Calculated properties

formula & system & functional & remark & result \\
\hline
gas-phase silylation Rh(C2H4)2Cp + SiH4 → Rh(C2H4)2(SiH3) + CpH & - & ωB97M-V//ωB97X-D3(BJ) & not checked against measurements & heat of reaction ΔH at 298 K 106.6 kJ/mol; ΔG_rxn (100 °C, 1 bar) 92.5 kJ/mol; ΔG_rxn (200 °C, 1 bar) 88.4 kJ/mol; ΔG_rxn (300 °C, 1 bar) 84.2 kJ/mol; ΔG_rxn (400 °C, 1 bar) 80.0 kJ/mol \\
gas-phase silylation RuCp2 + SiH4 → Ru(SiH3)Cp + CpH & - & PBE0-D3(BJ)//ωB97X-D3(BJ) & not checked against measurements & heat of reaction ΔH at 298 K 322.3 kJ/mol \\
gas-phase oxidative addition RhCp(CO) + H2 → RhH2Cp(CO) & - & PW6B95-D3(BJ)//ωB97X-D3(BJ) & the same calculation in ωB97M-V missed its lab check on transition metals' reaction enthalpies & heat of reaction ΔH at 298 K -141.9 kJ/mol \\
gas-phase abstraction pathway from NbBr5 + H to NbBr4 + HBr & - & CCSD(T)//ωB97X-D3(BJ) & the same calculation in ωB97M-V missed its lab check on transition metals' reaction enthalpies & heat of reaction ΔH at 298 K -157.5 kJ/mol \\
gas-phase reaction MoOBr4 + H2 → Mo(O)HBr3 + HBr & - & ωB97M(2)//PBE0-D3(BJ) & not checked against measurements & heat of reaction at 298 K (ΔH, negative if exothermic) 47.0 kJ/mol \\
gas-phase reaction Al(CH3CH(CH2)CH3)2(MeCp) → Al(MeCp) + CH3CH(CH3)CH2CH2CH(CH3)CH3 & - & r2SCAN-D4//PBE0-D3(BJ) & not checked against measurements & ΔH_rxn at 298 K 48.7 kJ/mol \\
gas-phase reaction Bi(NiPr2)3 → BiH(NiPr2)2 + iPrN=CMe2 & - & PBE0-D3(BJ) & not checked against measurements & heat of reaction at 298 K (ΔH, negative if exothermic) 56.0 kJ/mol; entropy of reaction at 298 K and 1 bar 228 J/(mol K) \\
gas-phase reaction V(NEtMe)4 → VH(NEtMe)3 + MeN=CHMe & - & PBE0-D3(BJ) & not checked against measurements & heat of reaction at 298 K (ΔH, negative if exothermic) 181.6 kJ/mol; entropy of reaction at 298 K and 1 bar 184 J/(mol K) \\
the gas-phase protolysis WH2Cp2 + HCl → WH2CpCl + CpH & - & ωB97M-V//ωB97X-D3(BJ) & this method missed its lab check on transition metals' reaction enthalpies & heat of reaction ΔH at 298 K 120.3 kJ/mol; ΔG_rxn (100 °C, 1 bar) 98.8 kJ/mol; ΔG_rxn (200 °C, 1 bar) 93.2 kJ/mol; ΔG_rxn (300 °C, 1 bar) 87.7 kJ/mol; ΔG_rxn (400 °C, 1 bar) 82.3 kJ/mol \\
gas-phase reaction Ru(cymene) + Si(OH)(NH2)3 → RuH(OSi(NH2)3)(cymene) & second reactant: a molecular model of a silanol on nitride; surface modeled: silicon nitride; cymene: p-cymene & r2SCAN-D4//ωB97X-D3(BJ) (ωB97X-V for some structures) & not checked against measurements & heat of reaction ΔH at 298 K -198.8 kJ/mol \\
gas-phase silyl group transfer between TaI5 and SiH4 producing Ta(SiH3)I4 and HI & - & PBE0-D3(BJ)//ωB97X-D3(BJ) & not checked against measurements & heat of reaction ΔH at 298 K 94.2 kJ/mol \\
gas-phase ligand exchange Pt(CH3)2(cod) + AlCl3 → Pt(CH3)(cod)Cl + Al(CH3)Cl2 & cod: 1,5-cyclooctadiene & PW6B95-D3(BJ)//ωB97X-D3(BJ) & not checked against measurements & heat of reaction ΔH at 298 K 12.8 kJ/mol \\
gas-phase abstraction Ir(EtCp)(chd) + CH3 → Ir(cyclo[CH2CHCHCHCHCH])(EtCp) + CH4 & chd: 1,3-cyclohexadiene & PW6B95-D3(BJ)//ωB97X-D3(BJ) & the same calculation in ωB97M-V missed its lab check on transition metals' reaction enthalpies & heat of reaction ΔH at 298 K -72.4 kJ/mol \\
gas-phase reaction BiH2Ph → BiH + C6H6 & - & r2SCAN-D4//PBE0-D3(BJ) & not checked against measurements; spin-orbit coupling is treated only roughly & heat of reaction at 298 K (ΔH, negative if exothermic) -28.0 kJ/mol \\
gas-phase reaction Al(C2H5)2F → Al(C2H5)(CH2)F + CH3 & - & ωB97M(2)//PBE0-D3(BJ) & not checked against measurements & ΔH_rxn at 298 K 348.9 kJ/mol \\
gas-phase reaction WF6 + H2O → WF5(OH) + HF & - & ωB97M(2)//PBE0-D3(BJ) & not checked against measurements & heat of reaction at 298 K (ΔH, negative if exothermic) 17.9 kJ/mol \\